Simulation summary

## BaSi3 (P63/mmc)
r2SCAN+rVV10, from the Fermi surface results
mean plasma frequency: 5.89 eV

## Ca2Si2I (P63/mmc, no. 194)
r2SCAN+rVV10, from the Fermi surface results
mean plasma frequency: 4.09 eV

## TaCdS2 (P63/mmc, no. 194)
r2SCAN, from the Fermi surface results
mean plasma frequency: 4.00 eV

## Nb2CP (P63/mmc)
r2SCAN+rVV10, from the Fermi surface results
mean plasma frequency: 5.21 eV

## AlCu42Ni8Pa14 (P-6, no. 174)
r2SCAN, from the Fermi surface results
mean plasma frequency: 1.07 eV

## Mo5Ge3 (I4/mcm)
r2SCAN, from the Fermi surface results
mean plasma frequency: 3.16 eV

## IrScGe (Ima2, no. 46)
r2SCAN, from the Fermi surface results
mean plasma frequency: 3.11 eV

## Rh5Ti3 (P21/m, no. 11)
r2SCAN, from the Fermi surface results
mean plasma frequency: 2.46 eV

## AcBiI (Cmcm)
r2SCAN+rVV10, from the Fermi surface results
mean plasma frequency: 3.36 eV

## PdSeCl (P42/mmc, no. 131)
r2SCAN+rVV10, from the Fermi surface results
mean plasma frequency: 4.51 eV

## PdCa3 (Pnma, no. 62)
r2SCAN, from the Fermi surface results
mean plasma frequency: 2.66 eV

## ZnMnNaGe2 (P4/nmm, no. 129)
r2SCAN, from the Fermi surface results
mean plasma frequency: 4.46 eV

## TaZrTe6 (Pm, no. 6)
r2SCAN+rVV10, from the Fermi surface results
mean plasma frequency: 4.16 eV

## Bi2ZrAc3Sb3 (P63/mcm, no. 193)
r2SCAN+rVV10, from the Fermi surface results
mean plasma frequency: 3.05 eV

## W4RbS8 (P-1, no. 2)
r2SCAN+rVV10, from the Fermi surface results
mean plasma frequency: 1.58 eV

## Y3Ni4Ga7 (Immm)
r2SCAN, from the Fermi surface results
mean plasma frequency: 3.90 eV

## Ni3Bi4Se3 (R-3m, no. 166)
r2SCAN, from the Fermi surface results
mean plasma frequency: 2.55 eV

## tetragonal copper manganese arsenide (P4/nmm, no. 129)
r2SCAN, from the Fermi surface results
mean plasma frequency: 2.14 eV

## AlGaRu (P4/mmm, no. 123)
r2SCAN+rVV10, from the Fermi surface results
mean plasma frequency: 1.52 eV

## Nb3CP2 (P63/mmc)
r2SCAN+rVV10, from the Fermi surface results
mean plasma frequency: 3.77 eV

## NbTi2Si (I-4, no. 82)
r2SCAN, from the Fermi surface results
mean plasma frequency: 1.21 eV

## Cu9S5 (R-3m)
r2SCAN+rVV10, from the Fermi surface results
mean plasma frequency: 2.23 eV

## TiNi2Cu (Pmmn)
r2SCAN, from the Fermi surface results
mean plasma frequency: 4.21 eV

## ordered CuTe0.25S0.75 (R-3m, no. 166)
r2SCAN+rVV10, from the Fermi surface results
mean plasma frequency: 3.86 eV

## MoCoP (Pnma)
r2SCAN, from the Fermi surface results
mean plasma frequency: 2.30 eV

## AuYGe (P-6m2, no. 187)
r2SCAN, from the Fermi surface results
mean plasma frequency: 1.66 eV

## ZnLi4Si2 (R-3m, no. 166)
a sum over the Fermi surface (r2SCAN on LDA's structure, without spin-orbit coupling) results
mean plasma frequency: 3.37 eV
lowest plasma frequency of any direction: 0.56 eV
highest plasma frequency of any direction: 4.10 eV
root-mean-square Fermi velocity: 7.83 10⁵ m/s
resistivity times mean free path: 35.3 10⁻¹⁶ Ω m²
resistivity times mean free path, along the best axis: 23.8 10⁻¹⁶ Ω m²

## Mn5Si3-type Y5Si3
r2SCAN, from the Fermi surface results
mean plasma frequency: 1.69 eV

## Al8C3N4 (R-3m, no. 166)
r2SCAN+rVV10, from the Fermi surface results
mean plasma frequency: 2.00 eV

## RuScP (P-62m, no. 189)
r2SCAN+rVV10, from the Fermi surface results
mean plasma frequency: 4.15 eV

## VCoB2 (Pnma)
r2SCAN, from the Fermi surface results
mean plasma frequency: 2.09 eV

## parkerite-type Bi2Ni3Se2
r2SCAN, from the Fermi surface results
mean plasma frequency: 3.57 eV